{"formula": "RuAg2Cu3", "sg": "P3m1", "xc": "MS-PBEl", "remark": "doubtful: it includes the strain energy of another functional's geometry", "formation energy [eV/atom]": 0.24}
{"formula": "Mg3Al2O6", "sg": "R3m", "xc": "r²SCAN+rVV10", "formation energy [eV/atom]": -3.04}
{"formula": "Hf3Fe4Al", "sg": "R-3m", "xc": "GGA-PBEsol", "formation energy [eV/atom]": -0.37}
{"formula": "CsK2TlCl4", "sg": "P2/m", "xc": "SCAN", "formation energy [eV/atom]": -1.94}
{"formula": "Ta2CoAl3", "sg": "R-3m", "xc": "SevenNet-l3i5 (machine-learned potential)", "formation energy [eV/atom]": -0.44}
{"formula": "La6As2SbBi3", "sg": "C2/m", "xc": "PET-MAD-S 1.6 (machine-learned potential)", "formation energy [eV/atom]": -1.48}
{"formula": "VWRh10", "sg": "Imm2", "xc": "HSE", "remark": "doubtful: it includes the strain energy of another functional's geometry", "formation energy [eV/atom]": -0.25}
{"formula": "ZnCd7SeTe7", "sg": "Pmm2", "xc": "SevenNet-0 (machine-learned potential)", "formation energy [eV/atom]": -0.49}
{"formula": "Ba2SrTi3O9", "sg": "Pm", "xc": "SevenNet-0 (machine-learned potential)", "formation energy [eV/atom]": -3.15}
{"formula": "Ba3NdZn4", "sg": "P4/mmm", "xc": "GGA-PBEsol", "formation energy [eV/atom]": -0.16}
{"formula": "GeSc2Te4", "sg": "I-4m2", "xc": "SevenNet-l3i5 (machine-learned potential)", "remark": "doubtful: it includes the strain energy of another functional's geometry", "formation energy [eV/atom]": -0.82}
{"formula": "HgCd3Se2Te2", "sg": "P3m1", "xc": "GGA-PBEsol", "formation energy [eV/atom]": -0.39}
{"formula": "ScS2", "sg": "P2_1/c", "xc": "PET-OMat-S (machine-learned potential)", "formation energy [eV/atom]": -1.45}
{"formula": "La5Pb2O12", "sg": "C2/m", "xc": "BLYP", "remark": "doubtful: it includes the strain energy of another functional's geometry", "formation energy [eV/atom]": -2.71}
{"formula": "AlW5", "sg": "C2/m", "xc": "HSE", "formation energy [eV/atom]": 0.04}
{"formula": "TiFe3Cd2", "sg": "P4/mmm", "xc": "r²SCAN", "remark": "doubtful", "formation energy [eV/atom]": 0.19}
{"formula": "Sn2Cd2S3Se", "sg": "P4/mmm", "xc": "BEEF-vdW", "remark": "doubtful: it includes the strain energy of another functional's geometry", "formation energy [eV/atom]": -0.47}
{"formula": "FePdSb", "sg": "P4/nmm", "xc": "PET-OMat-S (machine-learned potential)", "formation energy [eV/atom]": -0.15}
{"formula": "Al3B4P5As2", "sg": "Imm2", "xc": "r²SCAN+rVV10", "remark": "doubtful: it includes the strain energy of another functional's geometry", "formation energy [eV/atom]": -0.31}
{"formula": "Zr2Ir2GaAl", "sg": "P-6m2", "xc": "r²SCAN+rVV10", "remark": "doubtful: it includes the strain energy of another functional's geometry", "formation energy [eV/atom]": -0.87}
{"formula": "LaLiIn5", "sg": "P4/mmm", "xc": "BEEF-vdW", "formation energy [eV/atom]": -0.32}
{"formula": "Sc3InGaN5", "sg": "Imm2", "xc": "MACE-MPA-0 (machine-learned potential)", "formation energy [eV/atom]": -1.09}
{"formula": "ZnMgSe2", "sg": "Pmc2_1", "xc": "PET-OMAD-S (machine-learned potential)", "formation energy [eV/atom]": -0.93}
{"formula": "NbAu3", "sg": "Pmmn", "xc": "GGA-PBEsol", "formation energy [eV/atom]": -0.12}
{"formula": "RuCuAl2", "sg": "Imm2", "xc": "GGA-PBEsol", "formation energy [eV/atom]": -0.32}
{"formula": "Ti2O3", "sg": "Ia-3", "xc": "LDA", "remark": "doubtful", "formation energy [eV/atom]": -3.24, "expt.": "Ti2O3 (R-3c): formation enthalpy = -1521.9 kJ/mol"}
{"formula": "CaMgPb2P4", "sg": "Ama2", "xc": "r²SCAN", "formation energy [eV/atom]": -0.21}
{"formula": "C4H4S2", "sg": "P21", "xc": "LDA", "remark": "doubtful: it includes the strain energy of another functional's geometry", "formation energy [eV/atom]": 0.23}
{"formula": "RbNaCu4Cl4I2", "sg": "Pm", "xc": "SG4", "formation energy [eV/atom]": -0.81}
{"formula": "In5Ga3As8", "sg": "Pm", "xc": "SevenNet-l3i5 (machine-learned potential)", "formation energy [eV/atom]": -0.26}
{"formula": "NiGe", "sg": "P2_13", "xc": "r²SCAN", "formation energy [eV/atom]": -0.10}
{"formula": "Zr2Ni4GaSb", "sg": "P-3m1", "xc": "r²SCAN+rVV10", "remark": "doubtful: it includes the strain energy of another functional's geometry", "formation energy [eV/atom]": -0.61}